DFT results

HSE (33% exact exchange) gives AlN–GaN mixed crystal with 1% GaN and Mg impurities at a density of 10^15.8 cm⁻³ (growth conditions: 1250 °C, anion share 0.9) an acceptor level of 0.904 eV.

HSE06 defect energies with PBEsol corrections gives Cu2O grown in a hydrogen ambient (10^−1 bar, 600 °C, anion share 0) with Li at a doping level of 10^18 cm⁻³ and given a post-growth anneal at 400 °C (remark: hydrogen from H2 or its compound with the anion, whichever gives it the lower chemical potential) an acceptor level of 0.145 eV.

VASP (PBEsol with hybrid band edges) predicts that cubic-phase GaN containing 10^18.76 magnesium atoms/cm³ and 10^18.7 germanium atoms/cm³, grown in 10^0 bar of hydrogen at 1400 °C (anion share 1) and subsequently heat-treated at 800 °C (remark: hydrogen from H2 or its compound with the anion, whichever gives it the lower chemical potential) has an acceptor level of 0.127 eV.

HSE (33% exact exchange) gives nitrogen-doped ZnSe with a dopant concentration of 10^15.87 cm⁻³, grown at 1000 °C and anion share 0.45 an acceptor level of 0.0820 eV.

HSE (33% exact exchange) with PBEsol spin-orbit shift predicts that beryllium-doped GaAs with a dopant concentration of 10^20.1 cm⁻³, grown at 900 °C and anion share 0.56 has an acceptor level of 0.0205 eV.

VASP (PBEsol with hybrid band edges) predicts that magnesium-doped AlN with a dopant concentration of 10^19 cm⁻³, grown at 750 °C and anion share 1 has an acceptor level of 1.22 eV.

VASP (PBEsol with hybrid band edges) predicts that GeO2 grown in a hydrogen ambient (10^−2.5 bar, 1300 °C, anion share 0.4) with Al at a doping level of 10^15.6 cm⁻³ and given a post-growth anneal at 700 °C (remark: hydrogen from H2 or its compound with the anion, whichever gives it the lower chemical potential) has an acceptor level of 0.313 eV.

HSE (33% exact exchange) with charged-cell correction predicts that ZnO, doped with 10^18 cm⁻³ Li, grown at 700 °C with anion share 0.8 and 10^0 bar of hydrogen, annealed at 600 °C (remark: hydrogen from H2 or its compound with the anion, whichever gives it the lower chemical potential) has an acceptor level of 0.499 eV.

VASP (PBEsol with hybrid band edges) gives AlN–GaN mixed crystal with 6% GaN and Mg impurities at a density of 10^16.2 cm⁻³ (growth conditions: 1200 °C, anion share 1) an acceptor level of 1.18 eV.

HSE (25% exact exchange in Si, 33% in Ge) gives Si–15% Ge alloy with boron doping of 10^18.4 cm⁻³, grown at 900 °C under a hydrogen partial pressure of 10^−4 bar and post-annealed at 900 °C an acceptor level of 0.0252 eV.

VASP (PBEsol) predicts that 10^18 cm⁻³ Zn-doped CuGaS2 from growth at 900 °C, Cu share 1 and anion share 1 has an acceptor level of 0.0851 eV and a supersaturation of -0.786 eV.

Our DFT code (r2SCAN) predicts that 10^16.2 cm⁻³ Zn-doped CuGaSe2 from growth at 525 °C, Cu share 1 and anion share 1 has an acceptor level of 0.0408 eV and a log10 of the compensating charge per cm³ of 18.09.

Our DFT code (r2SCAN) gives 580 °C-grown CuInSe2 + 30% CuGaSe2 alloy (anion share 1, Cu share 0.2, Na dopant at 10^19 atoms/cm³) an acceptor level of 0.0393 eV.

HSE06 with charged-cell correction gives WS2, doped with 10^20.4 cm⁻³ Nb, grown at 950 °C with anion share 0.85 an acceptor level of 0.177 eV.

VASP (PBEsol with hybrid band edges) gives Cu2O co-doped with 10^16 cm⁻³ Na and 10^20.3 cm⁻³ Ag and grown at 1100 °C with an anion share of 1 an acceptor level of 0.145 eV.

HSE (25% exact exchange, 33% in cubic BN) gives beryllium-doped BP with a dopant concentration of 10^18.95 cm⁻³, grown at 1100 °C and anion share 0.24 an acceptor level of 0.0820 eV.

VASP (PBEsol) gives CuScO2, doped with 10^18 cm⁻³ Mg, grown at 1100 °C with anion share 0.53 and copper share 1 and 10^−1.5 bar of hydrogen, annealed at 925 °C (remark: hydrogen from H2 or its compound with the anion, whichever gives it the lower chemical potential) an acceptor level of 0.256 eV.

VASP (PBEsol with hybrid band edges) predicts that AlN co-doped with 10^16.2 cm⁻³ Mg and 10^19 cm⁻³ In and grown at 1400 °C with an anion share of 1 has an acceptor level of 1.22 eV.

VASP (PBEsol) gives AlN with 2% GaN, doped with 10^15.5 cm⁻³ Mg, grown at 1100 °C with anion share 1 and 10^0 bar of hydrogen, annealed at 1000 °C (remark: hydrogen from H2 or its compound with the anion, whichever gives it the lower chemical potential) an acceptor level of 0.252 eV.

VASP (PBEsol) predicts that nitrogen-doped SnO2 with a dopant concentration of 10^17 cm⁻³, grown at 900 °C and anion share 1 has an acceptor level of 1.06 eV.

VASP (PBEsol) gives cubic GaN, doped with 10^16.2 cm⁻³ Mg and 10^19 cm⁻³ In, grown at 1050 °C with anion share 1 and 10^0 bar of hydrogen (remark: hydrogen from H2 or its compound with the anion, whichever gives it the lower chemical potential) an acceptor level of 0.127 eV.

VASP (PBEsol with hybrid band edges) gives (Cd, In)-codoped GaN (10^19 and 10^19 cm⁻³, respectively) grown at 700 °C, an anion share of 1 and a hydrogen partial pressure of 10^0 bar (remark: hydrogen from H2 or its compound with the anion, whichever gives it the lower chemical potential) an acceptor level of 1.04 eV.

HSE (33% exact exchange) with charged-cell correction predicts that GaP grown in a hydrogen ambient (10^−1 bar, 800 °C, anion share 0.75) with Zn at a doping level of 10^16.97 cm⁻³ and given a post-growth anneal at 475 °C has an acceptor level of 0.0474 eV.

HSE (33% exact exchange) with PBEsol spin-orbit shift predicts that 400 °C-annealed InAs with a GaAs content of 47% and zinc doping of 10^18.5 cm⁻³ (growth conditions: 850 °C, anion share 0.6, 10^−1 bar hydrogen) has an acceptor level of 0.0198 eV.

VASP (PBEsol with hybrid band edges) predicts that Ga-doped Ge (10^20.57 cm⁻³) grown at 900 °C has an acceptor level of 0.00817 eV and a log10 of the solubility per cm³ of 20.67.

HSE (33% exact exchange) with PBEsol spin-orbit shift gives ZnTe, doped with 10^19.87 cm⁻³ P, grown at 1000 °C with anion share 0.2 an acceptor level of 0.0447 eV.

HSE06 with charged-cell correction predicts that 4H-SiC, doped with 10^19.95 cm⁻³ Al, grown at 2000 °C with anion share 1 has an acceptor level of 0.213 eV.

HSE (33% exact exchange) gives sodium-doped SnO with a dopant concentration of 10^18.8 cm⁻³, grown at 500 °C and anion share 1 an acceptor level of 0.0606 eV.

HSE (33% exact exchange) gives SnS, doped with 10^18.5 cm⁻³ Na, grown at 280 °C with anion share 1 an acceptor level of 0.00140 eV.

Our DFT code (r2SCAN) predicts that Ga2O3, doped with 10^16 cm⁻³ Zn, grown at 750 °C with anion share 1 and 10^0 bar of hydrogen, annealed at 750 °C (remark: hydrogen from H2 or its compound with the anion, whichever gives it the lower chemical potential) has an acceptor level of 0.385 eV.

HSE (33% exact exchange) with PBEsol spin-orbit shift gives zinc-doped CuI with a dopant concentration of 10^16 cm⁻³, grown at 350 °C and anion share 0.7 an acceptor level of 0.150 eV.

HSE (33% exact exchange) with charged-cell correction gives zinc-doped GaAs with a dopant concentration of 10^19.9 cm⁻³, grown at 1000 °C and anion share 0.65 an acceptor level of 0.0236 eV.